{"formula": "SnAu", "sg": "P4/mmm", "xc": "GGA-PBEsol", "theoretical band gap [eV]": 0.0, "measured": "SnAu (B8_1, P63/mmc): band gap = 0 eV (a metal, no gap)"}